First-principles data

Compound & System & Theory & Remark & Transition level above valence band of GaN (+2/0) [eV] \\
\hline
a Ga dangling bond (backed by three N) with added H near the interface of SiO2 on GaN(1-100) & 0.6 Å into the GaN from interface 1 & HISS & one site in one model; a lower structure may be missing; the passivant doesn't stay bonded at the defect; the defect moves or rebonds away from this site; the same calculation in HSE06 missed its lab check & 2.17 \\